DFT results

the decomposition step of surface-bound cyclic C(CHC)CHCHCHCH to cyclic C(CC)CHCHCHCH plus adsorbed H on Al/Ru-terminated RuAl(110) was studied in rev-vdW-DF2 (remark: this method missed its lab check), where its reaction barrier measured from the adsorbed reactant equals 0.75 eV.
Within HSE06 ΔSCF on r²SCAN+rVV10 geometries, a C atom (bonded to 3 H and Si; one of 3 alike) of intact adsorbed SiMe3F on amorphous HfO₂ bearing 6.7 OH groups per square nanometer (coverage 0.84 per nm²) (remark: not checked against measurements; one small patch, and a learned potential made the glass) is found to have a core-level C 1s binding-energy shift (relative to C bonded to 3 H and Si in gaseous SiMe3F) of -0.81 eV.
Within DFT-PBEsol, Ca/Ta co-substituted Pca2₁ HfO₂ (Ca on 3.12% of cation sites, Ta on 6.25% of cation sites) (stress-free, one quasi-random Hf29Ta2CaO64 cell) (remark: not checked against measurements) is found to have a lattice parameter a of 5.230 Å, a b-axis lattice parameter of 5.016 Å and a c of 5.044 Å.
Cleavage through a sheet of Si on Al sites in the (01-12) plane of Al2O3 (R-3c) (corundum-type structure, 2.05 Si per nm² or 1 per 2 primitive cells of the plane, neutral cell, cut between atomic planes 1.35 Å apart, with O outermost on both sides) was studied in PBEsol on rescaled r²SCAN geometries (remark: not checked against measurements), where its change in rigid work of separation per Si atom relative to the pure crystal equals -1.17 eV, its critical stress σ_c for rigid cleavage, estimated at the r²SCAN peak-stress opening equals 37.9 GPa and its relative change in peak traction compared with the pure crystal, estimated at the r2SCAN peak opening equals -5.7 %.
Within r²SCAN+rVV10, the reaction Ge-Se + HF → Ge-F + H-Se of one molecule with one Ge-Se bond in amorphous GeSe (lowest found in a search over such bonds) (remark: this method missed its lab check on reaction energies; a learned potential made the glass) is found to have a reaction energy ΔE referenced to the isolated molecule and the bare glass, negative if favorable of -0.28 eV.
An O atom (bonded to 1 In and 2 Ga at 1.86 to 2.24 Å) in amorphous In-Ga-Zn-O (In:Ga:Zn = 3:2:1) (defect-free, quenched sample 5) was studied in r²SCAN with semicore states (remark: such values missed their lab check; a learned potential made the glass), where its C_Q(¹⁷O) equals 5.40 MHz.
Within PBE0-D3(BJ) on r²SCAN+rVV10 geometries, one HF molecule in amorphous Si₄₀O₇₀ (SiOₓ, x = 1.75) (at one cell's bottleneck, in a ring of 10 Si and 9 O atoms, centred 1.97 Å from the nearest atom of the undisturbed glass, closest contact H to O 1.49 Å) (remark: not checked against measurements; the glass is a bond-switching model) is found to have a permeation barrier (highest point on the lowest-barrier path through the glass, relative to the free gas) of 0.20 eV and a bottleneck energy of the easiest diffusion path through the glass, relative to the most stable site of 0.57 eV.
Within rev-vdW-DF2//r²SCAN+rVV10, Hf(NMe2)4 adsorbed on AlN(0001), with OH on three in four of the top Al atoms and H2O on the rest (coverage 1.00 per nm², reacted: HfC8H26N4 (with H2 from the surface, on O), 1 C-H bond opened and 1 N-H bond formed) (remark: not checked against measurements; the slab has an unscreened polarization field; the surface is metastable, as it has a lower form; other products may be lower) is found to have a reaction energy for chemisorption from the gas, with reaction at the surface (negative = exothermic) of -1.83 eV.
Within TASK on r²SCAN geometries, the coherent twin boundary on (111) in cubic GaSb (F-43m) (a rotation twin, repeated every 36 Å) (remark: not checked against measurements) is found to have a calculated bandgap of the fault-free crystal of 0.866 eV.
Within RPBE//r²SCAN+rVV10, the ligand transfer F* + SiHCl(CH3)2 → Cl* + SiHF(CH3)2, which hands Cl to a top Pb atom (originally bonded to 7 F) on β-PbF2(111) (1.35 nm² cell) (remark: not checked against measurements; may include a rearrangement of the surface; other bonds change too) is found to have an E_rxn, isolated reactants to isolated products of 0.49 eV and an energy change on desorption of the gaseous product of 0.41 eV.
Within HSE06 ΔSCF on r²SCAN+rVV10 geometries, an O atom (in C6H17HfN2O; bonded to H and Hf; accepting 2 H bonds from O) of the adsorbed product of the step O-Hf(NEtMe)3* + H2O → O-Hf(NEtMe)2(OH)* + HNEtMe (earlier: Hf(NEtMe)4 binds at O-H and loses NEtMe as HNEtMe) on amorphous Ta₂O₅ bearing 4.7 OH groups per square nanometer (coverage 0.79 per nm²) (remark: its lab check passed, but had no case like this; one small patch, and a learned potential made the glass; the surface is metastable, as it has a lower form; the product may have lower forms) is found to have an O 1s binding energy (referenced to the vacuum level of the adsorbate-free surface, calibrated to one measured line) of 536.14 eV and an oxygen 1s core-electron binding energy shift (ΔCEBE) from the same level in the substrate of 0.83 eV.
Within optB88-vdW on rev-vdW-DF2 geometries, an ordered monolayer of the carboxylic acid C12H25NO2 (R-COOH → RCOO* + H*, R = 11-aminoundecyl, H* on a surface anion) on unfunctionalized Cu₂O(111) (4.84 molecules per nm², 3 per cell) (remark: not checked against measurements; a non-stoichiometric surface may be more stable; not every molecule is bonded to the surface; protons moved, so the layer isn't quite the equation's product; includes a rearrangement of the surface) is found to have a monolayer formation energy per molecule from the uncoated substrate and the vapor (negative values favorable) of -2.73 eV.